DFT results

| crystal | symmetry | system | method | ionisation energy [eV] |
|---|---|---|---|---|
| PBr7 | Pnma | (011) surface, ending in Br over 2 Br, from the bulk band edges | r²SCAN+rVV10 | 6.88 |
| PdCa₄O₆(011̄2) surface | R3̄c | terminated by half a plane of Ca over O, from the bulk band edges | HSE | 3.61 |
| ATO-type aluminium orthophosphate(022̄1) surface | - | terminated by half a plane of O over O, half a plane of O and O, from the bulk band edges | r²SCAN | 9.49 |
| Sn₇GeO₁₆(110) surface | Immm | terminated by 4 O over 4 Sn, from the bulk band edges | r²SCAN | 8.37 |
| Y₅Gd₁₁O₂₄(110) surface | C2 | terminated by GdO₃ over 2 Gd and YO₃, from the bulk band edges | r²SCAN | 4.83 |
| Cu₃La₈O₁₆(011̄) surface | P1 | terminated by La over O and O, from the bulk band edges | HSE | 4.43 |
| BiAg₆F₁₂(001) surface | P1̄ | terminated by F over Ag and F, from the bulk band edges | r²SCAN | 6.45 |
| LiH2PO3 | Pna21 | (010) surface, ending in H over H (out of Li2H2), PO, O, O, H, Li2H (out of Li2H2) and O, from the bulk band edges | r²SCAN | 6.85 |
| BaGe₄O₉ (barium tetragermanate) | P321 | (101̄0) slab, terminated by GeO₂ over GeO₂, from the bulk band edges | HSE | 9.36 |
| Na4Ge2Se5 | P-1 | (100) surface, ending in half a plane of Na over Se and Na, from the bulk band edges | HSE | 5.32 |
| LuAlO₃ (lutetium orthoaluminate) | Imma | (130) slab, terminated by half a plane of LuO over O, from the bulk band edges | r²SCAN | 6.17 |
| BaSrCa2Te4 | P2/m | (10-1) surface, ending in BaCaTe2 over Te, from the bulk band edges | HSE | 4.62 |
| Ti₂CuO₅(510) surface | C2/c | terminated by 3 O (out of Ti₂O₄) over 2 Cu, O, Ti₂O₂ (out of Ti₂O₄) and Ti₂O₄, from the bulk band edges | r²SCAN | 6.64 |
| SbSe₂(312̄) surface | C2/m | terminated by Se over Se, Se and SbSe, from the bulk band edges | HSE | 5.19 |
| SrRuO₃ (monostrontium ruthenate) | Cm | (201̄) slab, terminated by SrO over 2 O, from the bulk band edges | HSE | 4.97 |
| SrCaCrF7 | Pnma | (010) surface, ending in F over F and SrCaCrF3, from the bulk band edges | r²SCAN+U | 7.30 |